Calculated properties

TASK run on an N dangling bond (backed by two Si) near the interface of SiO2 on Si3N4, 3.7 Å into the amorphous Si3N4 from interface 2 (remark: one site in one model; the glass itself may hold the carrier; the defect moves or rebonds away from this site; the same calculation in HSE06 missed its lab check) finished: defect level (+2/0) above E_V of a-Si₃N₄ = 0.06 eV